According to DFT-PBEsol, the band of the antisymmetric N-C stretch of CH3 bonded to N (mixed with the rock of CH3 bonded to N; one mode per cell) at the reacting site before the step O-H* + O-Hf(C5H5)(NMe2)2* → (O)2Hf(C5H5)(NMe2)* + HNMe2 (earlier: HfCp(NMe2)3 binds at O-H and loses NMe2 as HNMe2) on amorphous SiO2 with 4.1 OH per nm² (1.5 nm² cell) (remark: one small patch, and a learned potential made the glass) has a mean length of the bonds involved in the stretch of 1.448 Å.
According to rev-vdW-DF2, the band of the C-H stretch of CH3 bonded to N (the lower in wavenumber of 2 such; 2 modes per cell) at the reacting site after the step N-H* + SiMe3(NMe2) → N-SiMe2(NMe2)* + CH4 on (0001)-oriented β-Si3N4 with 6.0 NH2 and 6.0 NH surface species per nm² (1.5 nm² cell) (remark: the product may have lower forms) has a mean length of the bonds involved in the stretch of 1.112 Å.